{"formula": "α-cristobalite SiO2(101) surface with 4.9 single silanol groups per nm²", "case": "band of the B-O stretch of O bonded to B and Si (one mode per cell) at the reacting site after the step O-H* + BCl3 → O-BCl2* + HCl, 1.6 nm² per periodic cell", "xc": "r2SCAN+rVV10", "remark": "not checked against measurements; the product may have lower forms", "infrared intensity (per cell, field normal to the surface) [km/mol]": 400}